{"formula": "SrI2-type calcium dichloride", "xc": "r2SCAN", "net magnetic moment [μB/atom]": 0.00}
{"formula": "CsAg", "sg": "I4_1md, #109", "xc": "r2SCAN", "volume [Å³/atom]": 52.6}
{"formula": "Ag2RhSiSe5", "sg": "C2/m", "xc": "HSE06+D3", "net magnetic moment [μB/atom]": 0.00}
{"formula": "VOBr", "sg": "Pmmn", "xc": "r2SCAN+rVV10", "largest atomic moment [μB]": 1.49, "magnetisation [T]": 0.00, "lead of parallel spins over the best other order [meV per magnetic atom]": -14}
{"formula": "TaMoO5", "sg": "C2/c", "xc": "DFT (HSE06)", "band gap of the HSE06 run from which G0W0 starts [eV]": 1.48}
{"formula": "Nb3TeI6Br", "sg": "P3m1, #156", "xc": "rev-vdW-DF2", "step in the vacuum level across a free layer [eV]": 0.49, "electron affinity of a free layer [eV]": 4.59}
{"formula": "HfMo2O5", "sg": "Pc, #7", "xc": "r2SCAN", "density [g/cm³]": 8.13, "energy above competing phases [meV/atom]": 104, "cohesive energy [eV/atom]": 6.49, "states at Fermi level [per eV per atom]": 0.15}
{"formula": "Ni2SnO4", "sg": "Fd-3m", "xc": "r2SCAN+U", "largest atomic moment [μB]": 1.70, "magnetisation [T]": 0.00, "lead of parallel spins over the best other order [meV per magnetic atom]": -4}
{"formula": "IrTeF7", "sg": "P21/c", "xc": "r2SCAN+rVV10", "volume [Å³/atom]": 14.9}
{"formula": "BiPtGaSe4", "sg": "C2/m, #12", "case": "ISPIN = 1", "xc": "r2SCAN+rVV10", "computed band gap [eV]": 0.23}
{"formula": "RuNb2O7", "sg": "P2_1/c, #14", "xc": "r2SCAN+rVV10", "largest atomic moment [μB]": 0.94, "magnetisation [T]": 0.00, "size of the spin polarisation at Fermi level [%]": 0.00, "lead of parallel spins over the best other order [meV per magnetic atom]": -86}
{"formula": "AgCuFeCrO4", "sg": "P2/m, #10", "xc": "r2SCAN+U", "density [g/cm³]": 6.09, "energy above competing phases [meV/atom]": 30}
{"formula": "B4CN4", "sg": "R-3c", "xc": "r2SCAN", "volume [Å³/atom]": 9.4}
{"formula": "ferric orthophosphate", "sg": "P-42c, #112", "xc": "r2SCAN+U", "formation energy [eV/atom]": -2.09, "experiment": "FePO4 (phase not stated): formation enthalpy = -1297.5 kJ/mol, or -2.2413 eV/atom (298 K)"}
{"formula": "forsterite (dimagnesium silicate)", "xc": "r2SCAN", "net magnetic moment [μB/atom]": 0.00}
{"formula": "BiPuO4", "sg": "R-3m, #166", "xc": "HSE06", "net magnetic moment [μB/atom]": 0.50}